Calculated properties

| crystal | system | method | remark | summed spin population Σρ(Ge) [electrons] | summed spin population Σρ(Si) [electrons] |
|---|---|---|---|---|---|
| zinc blende Si0.5Ge0.5 | Si_i defect, ordered alloy phase, net charge +1, electron spin 1/2, defect symmetry close to C1 | PBEsol on HSE06 geometries | this charge is never the stable one; sensitive to the k-mesh | 0.41 | 0.59 |